AlZr₂Sc (I-4m2, #119) by DFT (PBEsol) → bulk modulus 91 GPa